{"formula": "Ba3Au2Hg2As4", "sg": "P-3m1", "xc": "DFT (PBEsol)", "elastic constant C44 [GPa]": 12.74, "Poisson's ratio (Hill average)": 0.319, "longitudinal speed of sound in a polycrystal [km/s]": 3.179, "transverse speed of sound in a polycrystal [km/s]": 1.639, "elastic Debye temperature [K]": 182.9}
{"formula": "BaCaMg", "sg": "I4mm", "xc": "PET-OMAD-S (machine-learned potential)", "elastic constant C44 [GPa]": 13.86, "Poisson's ratio (Hill average)": 0.246, "longitudinal speed of sound in a polycrystal [km/s]": 3.201, "transverse speed of sound in a polycrystal [km/s]": 1.858, "elastic Debye temperature [K]": 180.3}
{"formula": "ZrPdSi", "sg": "P-6m2", "xc": "PET-OMAD-S (machine-learned potential)", "elastic constant C44 [GPa]": 79.74, "highest zone-centre vibration of the computed cell [cm⁻¹]": 354.1, "Poisson's ratio (Hill average)": 0.303, "longitudinal speed of sound in a polycrystal [km/s]": 5.625, "transverse speed of sound in a polycrystal [km/s]": 2.990, "elastic Debye temperature [K]": 391.2}
{"formula": "Mg2Mn2S3Se", "sg": "R3m", "xc": "DFT (PBEsol)", "remark": "not the ground state", "elastic constant C44 [GPa]": 12.93, "largest spin moment on one atom [μB]": 4.243, "Poisson's ratio (Hill average)": 0.380, "longitudinal speed of sound in a polycrystal [km/s]": 5.116, "transverse speed of sound in a polycrystal [km/s]": 2.248, "elastic Debye temperature [K]": 267.0}
{"formula": "In3AlAsSb3", "sg": "R3m", "xc": "DFT (PBEsol)", "elastic constant C44 [GPa]": 20.74, "Poisson's ratio (Hill average)": 0.291, "Vickers hardness (empirical estimate) [GPa]": 3.499, "longitudinal speed of sound in a polycrystal [km/s]": 3.840, "transverse speed of sound in a polycrystal [km/s]": 2.084, "elastic Debye temperature [K]": 219.0}
{"formula": "Li2Ca2AsP", "sg": "P-4m2", "xc": "PET-OMat-S (machine-learned potential)", "elastic constant C44 [GPa]": 12.04, "highest zone-centre vibration of the computed cell [cm⁻¹]": 338.5, "Poisson's ratio (Hill average)": 0.291, "longitudinal speed of sound in a polycrystal [km/s]": 5.135, "transverse speed of sound in a polycrystal [km/s]": 2.787, "elastic Debye temperature [K]": 322.3}
{"formula": "AgAl3As2Se2", "sg": "P-4m2", "xc": "SevenNet-l3i5 (machine-learned potential)", "elastic constant C44 [GPa]": 10.94, "Poisson's ratio (Hill average)": 0.376, "longitudinal speed of sound in a polycrystal [km/s]": 4.256, "transverse speed of sound in a polycrystal [km/s]": 1.897, "elastic Debye temperature [K]": 219.2}
{"formula": "Mg7Se6Te", "sg": "R3m", "xc": "MACE-MPA-0 (machine-learned potential)", "elastic constant C44 [GPa]": 14.95, "Poisson's ratio (Hill average)": 0.335, "longitudinal speed of sound in a polycrystal [km/s]": 4.675, "transverse speed of sound in a polycrystal [km/s]": 2.327, "elastic Debye temperature [K]": 255.9}
{"formula": "YZr3", "sg": "P-6m2", "xc": "PET-OMat-S (machine-learned potential)", "elastic constant C44 [GPa]": 35.60, "Poisson's ratio (Hill average)": 0.273, "longitudinal speed of sound in a polycrystal [km/s]": 4.607, "transverse speed of sound in a polycrystal [km/s]": 2.576, "elastic Debye temperature [K]": 291.1}
{"formula": "TiMo5Pt2", "sg": "P-4m2", "xc": "PET-OMat-S (machine-learned potential)", "elastic constant C44 [GPa]": 50.71, "Poisson's ratio (Hill average)": 0.360, "longitudinal speed of sound in a polycrystal [km/s]": 5.203, "transverse speed of sound in a polycrystal [km/s]": 2.431, "elastic Debye temperature [K]": 325.5}
{"formula": "ScPdPtSn", "sg": "F-43m", "xc": "DFT (PBEsol)", "elastic constant C44 [GPa]": 66.09, "Drude plasma energy (mean over directions) [eV]": 4.829, "resistivity times mean free path, ρλ (mean over directions) [10⁻¹⁶ Ω m²]": 12.93, "Poisson's ratio (Hill average)": 0.414}
{"formula": "VMo2AlN4", "sg": "P3m1", "xc": "PET-OMAD-S (machine-learned potential)", "elastic constant C44 [GPa]": 56.41, "Poisson's ratio (Hill average)": 0.405, "longitudinal speed of sound in a polycrystal [km/s]": 7.030, "transverse speed of sound in a polycrystal [km/s]": 2.809, "elastic Debye temperature [K]": 424.0}
{"formula": "Ti2ZnGa", "sg": "P4/mmm", "xc": "SevenNet-0 (machine-learned potential)", "elastic constant C44 [GPa]": 53.99, "Poisson's ratio (Hill average)": 0.380, "longitudinal speed of sound in a polycrystal [km/s]": 5.247, "transverse speed of sound in a polycrystal [km/s]": 2.307, "elastic Debye temperature [K]": 311.3}
{"formula": "CdZn3S2Se2", "sg": "R3m", "xc": "MACE-MPA-0+D3(BJ) (machine-learned potential)", "elastic constant C44 [GPa]": 17.53, "Poisson's ratio (Hill average)": 0.346, "longitudinal speed of sound in a polycrystal [km/s]": 4.329, "transverse speed of sound in a polycrystal [km/s]": 2.101, "elastic Debye temperature [K]": 249.3}
{"formula": "Cs3TeO3F3", "sg": "R3", "xc": "SevenNet-l3i5 (machine-learned potential)", "elastic constant C44 [GPa]": 15.71, "Poisson's ratio (Hill average)": 0.342, "longitudinal speed of sound in a polycrystal [km/s]": 2.970, "transverse speed of sound in a polycrystal [km/s]": 1.454, "elastic Debye temperature [K]": 172.3}
{"formula": "LaTiAu2Ga", "sg": "I-4m2", "xc": "PET-MAD-S 1.6 (machine-learned potential)", "elastic constant C44 [GPa]": 32.32, "Poisson's ratio (Hill average)": 0.375, "longitudinal speed of sound in a polycrystal [km/s]": 3.782, "transverse speed of sound in a polycrystal [km/s]": 1.692, "elastic Debye temperature [K]": 205.4}
{"formula": "PdCu2In", "sg": "P4/mmm", "xc": "MACE-MPA-0 (machine-learned potential)", "elastic constant C44 [GPa]": 65.05, "Poisson's ratio (Hill average)": 0.327, "longitudinal speed of sound in a polycrystal [km/s]": 4.343, "transverse speed of sound in a polycrystal [km/s]": 2.204, "elastic Debye temperature [K]": 297.8}
{"formula": "ScMg3AlO6", "sg": "R3m", "xc": "MACE-MPA-0 (machine-learned potential)", "elastic constant C44 [GPa]": 57.79, "Poisson's ratio (Hill average)": 0.322, "longitudinal speed of sound in a polycrystal [km/s]": 8.424, "transverse speed of sound in a polycrystal [km/s]": 4.315, "elastic Debye temperature [K]": 635.7}
{"formula": "VIrRh", "sg": "P63/mmc", "xc": "SevenNet-0 (machine-learned potential)", "elastic constant C44 [GPa]": 28.27, "Poisson's ratio (Hill average)": 0.423, "longitudinal speed of sound in a polycrystal [km/s]": 4.803, "transverse speed of sound in a polycrystal [km/s]": 1.758, "elastic Debye temperature [K]": 246.5}
{"formula": "Al6P3AsSb2", "sg": "P3m1", "xc": "PET-OMAD-S (machine-learned potential)", "elastic constant C44 [GPa]": 29.97, "Poisson's ratio (Hill average)": 0.290, "Vickers hardness (empirical estimate) [GPa]": 4.900, "longitudinal speed of sound in a polycrystal [km/s]": 5.702, "transverse speed of sound in a polycrystal [km/s]": 3.099, "elastic Debye temperature [K]": 359.5}
{"formula": "InAl3As2Sb2", "sg": "R3m", "xc": "PET-OMAD-S (machine-learned potential)", "elastic constant C44 [GPa]": 24.86, "Poisson's ratio (Hill average)": 0.276, "Vickers hardness (empirical estimate) [GPa]": 4.273, "longitudinal speed of sound in a polycrystal [km/s]": 4.521, "transverse speed of sound in a polycrystal [km/s]": 2.514, "elastic Debye temperature [K]": 276.8}
{"formula": "CaMgAu2Si", "sg": "I-4m2", "xc": "MACE-MPA-0 (machine-learned potential)", "elastic constant C44 [GPa]": 22.09, "Poisson's ratio (Hill average)": 0.368, "longitudinal speed of sound in a polycrystal [km/s]": 3.438, "transverse speed of sound in a polycrystal [km/s]": 1.572, "elastic Debye temperature [K]": 191.6}
{"formula": "SrCa2Se3", "sg": "P-3m1", "xc": "PET-OMat-S+D3(BJ) (machine-learned potential)", "elastic constant C44 [GPa]": 41.45, "Poisson's ratio (Hill average)": 0.230, "longitudinal speed of sound in a polycrystal [km/s]": 4.719, "transverse speed of sound in a polycrystal [km/s]": 2.794, "elastic Debye temperature [K]": 307.5}
{"formula": "In2Ga4PBi5", "sg": "P3m1", "xc": "SevenNet-l3i5+D3(BJ) (machine-learned potential)", "elastic constant C44 [GPa]": 10.24, "Poisson's ratio (Hill average)": 0.376, "longitudinal speed of sound in a polycrystal [km/s]": 2.866, "transverse speed of sound in a polycrystal [km/s]": 1.276, "elastic Debye temperature [K]": 135.4}
{"formula": "Li7O2I3", "sg": "I4/mmm", "xc": "PET-OMat-S (machine-learned potential)", "elastic constant C44 [GPa]": 5.24, "Poisson's ratio (Hill average)": 0.258, "longitudinal speed of sound in a polycrystal [km/s]": 3.058, "transverse speed of sound in a polycrystal [km/s]": 1.748, "elastic Debye temperature [K]": 222.9}
{"formula": "PbGeSi3", "sg": "R3m", "xc": "PET-OMat-S (machine-learned potential)", "elastic constant C44 [GPa]": 28.28, "Poisson's ratio (Hill average)": 0.263, "longitudinal speed of sound in a polycrystal [km/s]": 4.530, "transverse speed of sound in a polycrystal [km/s]": 2.570, "elastic Debye temperature [K]": 291.4}
{"formula": "NbNiCo4", "sg": "F-43m", "xc": "DFT (PBEsol)", "elastic constant C44 [GPa]": 100.0, "largest spin moment on one atom [μB]": 0.962, "Poisson's ratio (Hill average)": 0.318, "longitudinal speed of sound in a polycrystal [km/s]": 6.229, "transverse speed of sound in a polycrystal [km/s]": 3.219, "elastic Debye temperature [K]": 476.0}
{"formula": "LaNb2Ru3", "sg": "P4/mmm", "xc": "SevenNet-0 (machine-learned potential)", "elastic constant C44 [GPa]": 3.42, "Poisson's ratio (Hill average)": 0.460, "longitudinal speed of sound in a polycrystal [km/s]": 4.390, "transverse speed of sound in a polycrystal [km/s]": 1.198, "elastic Debye temperature [K]": 155.2}
{"formula": "IrRhCdAl", "sg": "F-43m", "xc": "DFT (PBEsol)", "elastic constant C44 [GPa]": 86.97, "Poisson's ratio (Hill average)": 0.338, "longitudinal speed of sound in a polycrystal [km/s]": 4.991, "transverse speed of sound in a polycrystal [km/s]": 2.468, "elastic Debye temperature [K]": 336.1}
{"formula": "LaCuAs", "sg": "P63/mmc", "xc": "PET-MAD-S 1.6 (machine-learned potential)", "elastic constant C44 [GPa]": 43.96, "Poisson's ratio (Hill average)": 0.280, "longitudinal speed of sound in a polycrystal [km/s]": 4.346, "transverse speed of sound in a polycrystal [km/s]": 2.403, "elastic Debye temperature [K]": 287.0}
{"formula": "Hf3C2N", "sg": "I4/mmm", "xc": "SevenNet-l3i5 (machine-learned potential)", "elastic constant C44 [GPa]": 142.8, "Poisson's ratio (Hill average)": 0.246, "longitudinal speed of sound in a polycrystal [km/s]": 5.992, "transverse speed of sound in a polycrystal [km/s]": 3.478, "elastic Debye temperature [K]": 497.5}
{"formula": "sodium bismuth tetrafluoride (NaBiF4)", "sg": "I41/amd", "xc": "SevenNet-l3i5 (machine-learned potential)", "elastic constant C44 [GPa]": 23.12, "Poisson's ratio (Hill average)": 0.315, "longitudinal speed of sound in a polycrystal [km/s]": 3.968, "transverse speed of sound in a polycrystal [km/s]": 2.064, "elastic Debye temperature [K]": 281.2}